Within r2SCAN+U, triclinic Ba$_3$CuV$_4$(PO$_4$)$_8$ (space group P1) is found to have a compression modulus of 63 GPa.
Within r2SCANh, corundum-type Mg$_4$Ta$_2$O$_9$ is found to have a calculated electronic band gap of 5.77 eV.
Within RPBE, the (001) surface of MnPd5Cd2 (space group C2/m) (remark: on (001), next to Pd) is found to have a RPBE energy barrier for dissociative chemisorption of H$_2$S(g) of 0.24 eV and a RPBE transition-state energy for H$_2$S dissociation of 0.24 eV.
monoclinic Ca$_3$ScAlSiS$_8$ (space group P2$_1$/m) was studied in r2SCAN, where its modulus of rigidity (G) equals 23 GPa and its Young's modulus (Y) equals 61 GPa.
tetragonal Sr$_4$PdO$_5$ (space group I4/m) was studied in r2SCAN+rVV10, where its calculated density equals 5.68 g/cm^3, its decomposition energy (negative if stable) equals 173 meV/atom and its E$_{coh}$ per atom equals 5.09 eV atom⁻¹.
Within r2SCAN, tetragonal AgCuGaBS$_4$ (space group I-4) is found to have an optical dielectric constant calculated with r2SCAN of 7.22.
Within the study of a defect (r2SCAN, against HSE06's band edges), the point defect $\mathrm{F_{i}}$ in orthorhombic GaAlO$_3$ (space group Pna2$_1$) is found to have a mid-gap defect formation energy in the most favourable chemical-potential limit of 4.42 eV and a F_i formation energy (E$_F$ at midgap, elemental F reference) of 1.47 eV.
Within r2SCAN with independent particles and HSE06's gap, at 589 nm, Ba2LuSi2O2S4F3 (space group P4/mmm) (gap: HSE06, wavelength: 589, thickness: 500) is found to have a real part of the refractive index at 589 nm (provided the direct gap exceeds the photon energy) of 1.86 and a Δn at 589 nm (for hν < direct E$_g$) of 0.019.
cubic CsPaO$_3$ (space group Pm-3m) was studied in r2SCAN, Reuss's bound at 300 K, where its r2SCAN-calculated K$_{Reuss}$ at room temperature equals 136.9 GPa.
Within r2SCAN+rVV10, rhombohedral Ba$_2$Sr$_2$ZnTiSb$_2$O$_{12}$ (space group R-3) is found to have a magnetization M of 0.00 μB/atom.
triclinic V$_7$SiO$_{20}$ (space group P-1) was studied in r2SCAN+U, where its calculated density equals 3.03 g/cm^3 and its decomposition energy (negative if stable) equals 76 meV/atom.
orthorhombic CuOsO$_4$ (space group Cmmm) was studied in HSE06, where its calculated electronic band gap equals 1.72 eV.